Calculated properties

Crystal, Space group, System, Functional, Remark, Result
wurtzite GaN, P63mc, "In on Ga's site next to a vacancy of Ga, charge -2, spin 1/2, about Cs symmetry, nucleus: Ga with 4 N at 1.90 to 1.97 Å, 1.9 Å from the atom with the most spin, mean of 2 alike", HSE06, the isotropic part lacks core polarization, smallest-magnitude principal value of the ⁶⁹Ga hyperfine tensor -91.9 MHz; middle principal value of A(⁶⁹Ga) by magnitude -94.4 MHz; ⁶⁹Ga A-tensor eigenvalue of largest magnitude -95.3 MHz
amorphous InGaZnO4 with a low mass density of 5.53 g cm⁻³, -, "O atom (of a hydroxyl; neighbours In at 2.18 Å (which has 5 O), In at 2.30 Å (5 O), In at 2.35 Å (6 O); H at 0.977 Å; 0.98 Å from the defect) at interstitial H (charge +1; as a hydroxyl; nearest metals In at 2.6 Å, In at 2.6 Å, In at 2.7 Å, Ga at 2.8 Å and Ga at 2.8 Å), smeared by 1 eV, energy axis anchored to the peak position measured for ZnO", LAK with a full core hole on r²SCAN geometries, not checked against measurements; a learned potential made the glass; includes a lasting rearrangement of the glass, X-ray absorption cross-section σ at O K-edge peak 1 of 3 1.42 Mb; O K-edge XAS peak cross-section (peak 2 of 3) 1.22 Mb; O K-edge absorption cross section at the 3rd of 3 peaks 0.41 Mb
N vacancy close to the Al0.25Ga0.75N(0001)/Al2O3 interface, -, "interface 2: N-polar Al0.25Ga0.75N(000-1) against Al2O3, site 6.1 Å into Al0.25Ga0.75N with 4 Ga neighbours", r²SCAN, one site in one model; the same calculation in HSE06 missed its lab check, "ε(+1/-1) − E_VBM, Al0.25Ga0.75N 2.73 eV"
the reaction chd* → cyclo[CH2CHCHCHCHCH]* + H* on Rh(111) precovered with 1.9 acac per nm², -, "1.57 nm² cell, acac: acetylacetonate, chd: 1,3-cyclohexadiene", harmonic transition-state theory on rev-vdW-DF2, "this method missed its lab check on clean surfaces' barriers; any barrier to entering the layer is left out; may be too fast, as any rise to the separated fragments isn't counted", "common logarithm of the reaction probability per surface collision from the gas phase at 300 °C, layer blocking not included 0.0"
bixbyite In2O3, Ia-3, "Cd on In's site, charge +1, spin 1, on the In site with 6 O at a mean 2.19 Å, about C2 symmetry, nucleus: O with 1 Cd at 2.15 Å and 3 In at 2.18 to 2.21 Å, 2.84 Å from the atom with the most spin, mean of 2 alike", DD-PBE0 on HSE06 geometries, "a lower, rearranged state exists", Fermi contact hyperfine coupling a_iso of ¹⁷O -6.54 MHz; anisotropic ¹⁷O hyperfine coupling constant b (A∥ = a + 2b) -8.89 MHz; ¹⁷O NQCC -2.29 MHz; site spin magnetisation (Voronoi-cell integration) 0.105 electrons
clean RuO2(110), -, "ordered monolayer of the carboxylic acid C9H18O2 (R-COOH → RCOO* + H*, R = octyl, H* on a surface anion), areal density 3.4 nm⁻², 2-molecule supercell", BEEF-vdW on rev-vdW-DF2 geometries, "not checked against measurements; r2SCAN+rVV10's magnetism here may be an artefact; without spin, though the layer may be magnetic", monolayer formation energy per molecule from the uncoated substrate and the vapor (negative values favorable) -2.42 eV
hexagonal lanthana, -, "Sb(La), μ_tot(q = +2) = 0 μB, μ_tot(q = +1) = 1 μB, q = +1 in a metastable atomic configuration", DD-r²SCAN, one charge is never the lowest (negative U), mass-weighted atomic displacement between the relaxed +2 and +1 charge states 7.48 amu^½ Å; largest single-atom relaxation between charge states +2 and +1 0.83 angstrom
Si–N bond cleavage in the silicon nitride cluster model Si(NH2)(OH)2-NH2 by F⁻ with NH4⁺ in aqueous solution, -, "microsolvated by 3 additional H2O, c(preassociated etchant) = 1 mol/L, associative path", DLPNO-CCSD(T)/CBS//B3LYP-D4 plus ωB97M-V/SMD solvation, "this method missed its lab check; in ωB97M-V/SMD it lies below a neighboring minimum, so is no barrier from that side", "ΔG of TS2 vs. separated reactants (H transfer, 25 °C) 29.1 kJ/mol"
α-cristobalite SiO2(101) slab with 4.9 single Si–OH groups per square nanometer of surface, -, "reaction O-Si(NMe2)3* + NH3 → O-Si(NH2)(NMe2)2* + HNMe2 (co-reactant's ligand exchange; following O-H* + Si(NMe2)4 → O-Si(NMe2)3* + HNMe2; the grafted Si is bonded to one O of the surface), A_cell = 1.63 nm²", HSE06-D3(BJ)//r²SCAN+rVV10, r2SCAN+rVV10 missed its lab check on barriers; a higher saddle may lie on the way, E_act (adsorbed reactants → TS) 1.55 eV; barrier height measured from the separated reactants 0.88 eV; reverse barrier from the adsorbed products 1.51 eV
Cu2 La1 Si2, I4/mmm, "no grain boundaries, completely diffuse surface scattering, orientation average", r²SCAN+SOC + a Boltzmann size-effect model, not checked against measurements; its bulk resistivity comes from a calculation that missed its lab check, resistivity of a 5 nm wide square wire at 295 K 42.5 micro-ohm cm; resistivity of a 10 nm wide square wire at 295 K 27.6 micro-ohm cm; resistivity of a 20 nm wide square wire at 295 K 20.0 micro-ohm cm; resistivity of a 50 nm wide square wire at 295 K 15.5 micro-ohm cm
gaseous AlCl2(OiPr), -, name: dichloro(isopropoxo)aluminium, binary-encounter-Bethe (BEB) theory on G0W0 levels//ωB97X-D3(BJ), not checked against measurements, total electron impact ionisation cross-section at 100 eV 18.7 Å²; total electron impact ionisation cross-section at 200 eV 14.7 Å²; total electron impact ionisation cross-section at 500 eV 8.55 Å²; total electron impact ionisation cross-section at 1000 eV 5.16 Å²
the reaction HCHO* → HCO* + H* on Ru(0001) precovered with 1.3 dmpd per nm², -, "1.59 nm² cell, dmpd: 2,4-dimethylpentadienyl", optB88-vdW//rev-vdW-DF2, the same calculation in rev-vdW-DF2 missed its lab check on clean surfaces' barriers; an adsorbed state may be short-lived, E_TS − E(separately adsorbed products) 0.69 eV
non-crystalline In–Ga–Zn oxide with [In]:[Ga]:[Zn] = 10:1:1, -, "O atom (bonded to 2 In, 1 Ga and 1 Zn; 3.01 Å from the defect) at an O vacancy holding one H (charge +1; as H on metal; the missing O was bonded to 2 In and 1 Ga; nearest metals Ga at 2.0 Å, In at 2.3 Å, In at 2.7 Å, Zn at 3.7 Å and Ga at 3.8 Å)", r²SCAN, such values missed their lab check; a learned potential made the glass, ¹⁷O QCC (C_Q) -2.60 MHz; EFG tensor asymmetry 0.48
a shorted capacitor of tetragonal (P4mm) PbZr0.5Ti0.5O3 (001) between Ni-ended NiAl(001) electrodes, -, "17 cation planes thick, ending in PbO, ordered alloy, CsCl-type NiAl strained to fit the film, abrupt single-domain model", r²SCAN+rVV10, the same calculation in HSE06 missed its lab check, electron barrier height for polarization directed away from the interface 1.50 eV; electron SBH at the interface on the head side of the polarization vector 0.78 eV; hole barrier Φ_h at the interface with negative bound polarization charge 1.31 eV; hole barrier height for polarization directed toward the interface 2.04 eV
PtH(CH3)(CO)2 + BH3 → PtH2(CO)2 + BH2CH3 (gas-phase ligand exchange), -, -, PW6B95-D3(BJ)//ωB97X-D3(BJ), not checked against measurements, 298 K reaction enthalpy -65.1 kJ/mol
H3O⁺-mediated Si–N hydrolysis in the SiN_x cluster model SiF3-NHSiH3 in aqueous acid, -, "1 M etchant, 4 more waters treated explicitly, associative channel", ωB97M-V/C-PCM//B3LYP-D4, "this method missed its lab check; probably too high, as the hydronium must stay beside the bond", "complexation free energy at 25 °C (reactant complex minus separated reactants) 36.2 kJ/mol; ΔG‡(TS1) vs. separated reactants (Si–O formation, 25 °C) 58.7 kJ/mol; Gibbs free energy of the first intermediate (adduct) relative to the separated reactants at 25 °C 52.5 kJ/mol; ΔG(separated reactants → TS2) at 25 °C with 2 H transfers in TS2 47.5 kJ/mol; ΔG of the second intermediate vs. separated reactants (adduct, 25 °C) 5.9 kJ/mol; Gibbs free energy of the product complex relative to the separated reactants at 25 °C -36.0 kJ/mol"
ordered Hf0.5Zr0.5O2, Pc, "Si(Hf)–Al(Zr) complex, polar o-phase, (001) planes stacked Hf/Zr/Hf/Zr, q = 0, spin state S = 1/2, local symmetry ~C1", DD-PBE0 on HSE06 geometries, "a lower, rearranged state exists", total spin population on the Al atoms 0.00 electrons; total spin population on the Hf atoms 0.00 electrons; total spin population on the O atoms 1.02 electrons; total spin population on the Si atoms -0.01 electrons; total spin population on the Zr atoms -0.01 electrons
germanium, Fd-3m, "bismuth replacing germanium at the Shockley partial of 90° character, Burgers vector 1/6⟨112⟩, line along ⟨110⟩, glide plane (111), core structure: glide set, with the double-period reconstruction, one defect per 16.1 Å of line", r²SCAN, -, "nearest-neighbour distance of Bi in the bulk, charge state +1 2.70 angstrom; Löwdin atomic charge on Bi in the bulk (q = +1) 0.35 e"
antimonselite (antimony triselenide), -, "Mo(Sb), Wyckoff position 4c, coordinated by 5 Se at an average distance of 2.84 Å", DD-RSH-CAM, this charge state isn't settled, "r_min(Mo–Se), charge state q = +3 2.25 angstrom; molybdenum displacement from the lattice site in the +3 charge state 0.71 angstrom; r_min(Mo–Se), charge state q = +2 2.26 angstrom; molybdenum displacement from the lattice site in the +2 charge state 0.75 angstrom; r_min(Mo–Se), charge state q = 0 2.49 angstrom; molybdenum displacement from the lattice site in the 0 charge state 0.24 angstrom"
non-crystalline In-Zn oxide of metal composition In:Zn = 1:2, -, "Zn atom (with a share of the trapped electrons; neighbours O at 1.92, 2.03 and 2.09 Å; nearest metal Zn at 2.58 Å; 1.6 Å from the defect) at an O vacancy (charge 0; the missing O was bonded to 3 In and 2 Zn; nearest metals Zn at 1.6 Å, In at 1.9 Å, In at 2.4 Å, Zn at 2.4 Å and In at 2.7 Å)", r²SCAN ΔSCF, not checked against measurements; a learned potential made the glass; includes a lasting rearrangement of the glass, Zn 2p XPS binding energy shift vs. the mean over Zn atoms in the defect-free film -0.20 eV
tungsten semicarbide, P-31m, "Os dissolved, Δμ_i ≤ 0 and vacancy E_f ≥ 0 as the only bounds on the rich limits, no limits from other compounds", PBEsol on r²SCAN geometries, the same calculation in r2SCAN missed its lab check, "Q (V_W mechanism, equilibrium, W-rich, from the most stable site) 4.39 eV; activation energy for W-vacancy-mediated diffusion at equilibrium under C-rich conditions, referenced to the most stable site 4.28 eV"
Ni diffusion along the coincidence interface of Rh(111) with Ti-terminated TiN(111), -, "matched at 16:13 surface cells, rotated by 13.9°, TiN strained by -0.4% and -0.4%", r²SCAN, "this method missed its lab check; an idealized interface; metastable, as the host can rebuild around the defect", "sum of migration energy along [-101] and any defect formation energy 3.19 eV; sum of migration energy along [1-21] and any defect formation energy 3.19 eV; activation energy in the easiest direction minus the bulk value -0.24 eV; Q_gb − Q_v + E_seg (minimum over directions, E_seg < 0 for segregation) -0.37 eV"
amorphous In-Ga-Zn oxide (In:Ga:Zn = 2:3:1), -, "Ga atom (bonded to 4 O; 3.71 Å from the defect) at an O vacancy (charge 0; the missing O was bonded to 2 In and 1 Ga; nearest metals Ga at 1.5 Å, In at 2.4 Å, In at 2.5 Å, Zn at 2.9 Å and Ga at 2.9 Å)", r²SCAN, not checked against measurements; a learned potential made the glass; with the core hole its sign may differ, "ΔE_B(Ga 1s, initial state) with respect to the pristine-film Ga average -0.60 eV; Ga 1s binding energy shift in the initial-state approximation, relative to the same atom without the defect -0.05 eV"
AlH3(N(CH3)3) adsorbed on Al-terminated γ-TiAl(110) precovered with 7.3 Br per nm², -, slab cell with a surface area of 1.37 nm², rev-vdW-DF2, the surface itself rearranges; the layer rearranges into a lower form than its reference; an adsorbed state may be short-lived; it may split as it lands; the layer has a lower arrangement that the search missed; may include a further rebuilding of the surface, net charge of the adsorbed species by Bader analysis -0.23 e; ΔWF on adsorption -0.96 eV; highest-frequency harmonic mode of the adsorbate 3060 cm-1